Calculated properties

D022 TaAl3 (at p = 6 GPa) was studied in DFT (PBE), where its density of states within about 0.2 eV of the Fermi level equals 0.151 states/eV per atom and its mean Fermi velocity equals 3.549 10⁵ m/s.
NaNCO (space group R3m) was studied in PBE0@PBE, where its theoretical smallest direct gap equals 6.895 eV.
Within DFT (PBEsol), PbSiO4 (space group I41md) (remark: doubtful: the cell and its end members may not have kept one structure) is found to have an energy of mixing from PbO2 and SiO2 in the P42/mnm structure of 196.3 meV/atom.
When TaC (Fm-3m) is measured, the shear modulus is 220 GPa (B1, 300 K), the Young's modulus is 560 GPa, the C11 is 550 GPa (B1, single crystal, neutron data) and the C12 is 150 GPa (B1, single crystal, neutron data). Within DFT (PBE), rock-salt TaC (space group Fm-3m) is found to have a density of states within about 0.2 eV of the Fermi level of 0.321 states/eV per atom, a mean Fermi velocity of 9.432 10⁵ m/s, a shear modulus (Hill average) of 218.8 GPa, a Young's modulus (Hill average) of 536.5 GPa, an elastic constant C11 of 720.4 GPa and an elastic constant C12 of 129.7 GPa.
AlB2N2P (space group P3m1) (under biaxial strain of +0.75% in the (0001) plane) was studied in DFT (r2SCAN), where its energy relative to the unstrained cell equals 1.471 meV/atom and its mean in-plane stress, positive in tension equals 3.564 GPa.
ScInN2 (space group P4/mmm) (+1.2% shear strain between [001] and [110]) was studied in PBE0, where its theoretical band gap equals 2.4 eV.
hexagonal PdTe (ε_[0001] = -3.6%, uniaxial) was studied in DFT (PBEsol), where its resistivity times mean free path, ρλ (in the basal plane) equals 11.01 10⁻¹⁶ Ω m², its resistivity times mean free path, ρλ (along c) equals 6.718 10⁻¹⁶ Ω m², its energy relative to the unstrained cell equals 11.20 meV/atom and its uniaxial stress, positive in tension equals -4.827 GPa.
CuAu-I Ga0.5Al0.5As (ε_[001] = -0.8%, uniaxial) was studied in DFT (r2SCAN), where its mean electron mass equals 0.16 electron masses.
In experiments on CdS (α, wurtzite, P63mc), the formation enthalpy is -34.5 kcal/mol (298 K). NaCl-type CdS was studied in DFT (PBEsol), where its energy of formation equals -0.6 eV per atom.
Within PET-MAD-S 1.6 (machine-learned potential), MgGeN2 (space group R3m) is found to have a bulk modulus of 136 GPa.
In experiments on KBr (Fm-3m) at ambient pressure, the band gap is 7.5 eV. NaCl-type KBr (at p = 3 GPa) was studied in GW (G0W0 from LDA), where its theoretical band gap equals 7.3 eV.
RbO3F (space group R3m) was studied in PBE+D3(BJ), where its volume equals 20 Å³ per atom.